Task: estimate the PBEsol on rescaled r2SCAN geometries result for vacancy-trapped carbon in titanium in #194 (equilibrated vacancies, P_CH4 = P_H2 = 1 bar, provided no compound phase forms) (remark: not checked against measurements; a site further from the vacancy may bind it more).
Answer: log10 of the solubility in C atoms per host atom (100 °C) -14.0 and log10 of the solubility in C atoms per host atom (400 °C) -5.1